Compound, Space group, Functional, Remark, Formation energy [eV/atom], measured
ScRuNiAl, F-43m, r²SCAN, -, -0.69, -
rhombohedral ordered AlP0.6As0.2Sb0.2, No. 160, GGA-PBEsol, -, -0.41, -
monoclinic Sr2In3Sn, No. 8, HSE, -, -0.51, -
AlGaTe3, P21/m, r2SCAN+rVV10, -, -0.35, -
tetragonal CaRhMnSi2, No. 119, GGA-PBEsol, -, -0.70, -
trigonal Zr3S4Te2, No. 164, N12, doubtful: it includes the strain energy of another functional's geometry, -1.22, -
orthorhombic Ni2AuCu, No. 65, r²SCAN, -, 0.14, -
InSbSeTe2, C2/m, rVV10, -, -0.25, -
tetragonal Zr4PdAu, No. 123, HSE, -, -0.51, -
pyrite-type lead(IV) oxide, -, r²SCAN, -, -0.93, "PbO2 (tetragonal, P42/mnm): formation enthalpy = -0.9584 eV/atom (298 K)"
Pt3TeS5, Cm, rev-vdW-DF2, doubtful: it includes the strain energy of another functional's geometry, -0.43, -
LiYS2, I41/amd, HSE, doubtful: it includes the strain energy of another functional's geometry, -2.04, -
Mg3ZnSi4O12, C2, r²SCAN, -, -2.86, -
trigonal Ba2MgF6, No. 164, HSE, -, -3.91, -
D022 titanium trialuminide, -, HSE, -, -0.44, formation enthalpy = -142.26 kJ/mol (298 K)
In3Al4As7, R3m, GGA-PBEsol, -, -0.31, -
orthorhombic ordered Zn0.5Cd0.5S0.5Se0.5, No. 26, r²SCAN, -, -0.85, -
Mo3HfCN3, P4mm, r2SCAN+SOC, -, -0.53, -
rhombohedral Cu3Sn2S2, No. 166, SG4, -, -0.13, -
HfAlS, P4/nmm, GGA-PBEsol, -, -0.96, -
orthorhombic ZnGa3Si4, No. 44, DFT-LDA, doubtful: it includes the strain energy of another functional's geometry, 0.27, -
hafnium tin carbide MAX phase, -, r²SCAN, -, -0.86, -
hexagonal Y3CuZn3Si2, No. 189, r²SCAN, -, -0.63, -
tetragonal ScRhCu2, No. 123, r²SCAN, -, -0.49, -